{"compound": "ZnO", "system": "V_Zn defect, charge +1, spin 3/2, about C3v symmetry, nucleus: Zn with 4 O at 1.91 to 2.00 Å, 3.29 Å from the atom with the most spin, mean of 3 alike", "method": "HSE06", "⁶⁷Zn electric quadrupole coupling e²qQ/h [MHz]": -11.9, "asymmetry parameter η": 0.29, "spin density integrated over the atom's Voronoi cell [electrons]": 0.000, "N_s↑ − N_s↓ in the atom's PAW sphere [electrons]": -0.001, "p-projected spin magnetization within the atom's PAW sphere [electrons]": -0.001, "d-projected spin magnetization within the atom's PAW sphere [electrons]": 0.003}
{"compound": "InGaZnO4", "space_group": "P2/m", "system": "Hf on In's site next to a vacancy of Ga, Ga and Zn ordered in rows, charge -1, spin 1/2, on the In site with 6 O at a mean 2.19 Å, about C1 symmetry, nucleus: Zn with 4 O at 1.95 to 2.00 Å, 1.96 Å from the atom with the most spin, the higher in isotropic coupling's size of 2 such", "method": "PBEsol on HSE06 geometries", "remark": "the sign means little, as η is near 1", "⁶⁷Zn electric quadrupole coupling e²qQ/h [MHz]": 8.47}